compound, space group, method, average electron effective mass [mₑ]
monoclinic SbSc3Se3Te3, No. 6, PBE+D3(BJ), 0.85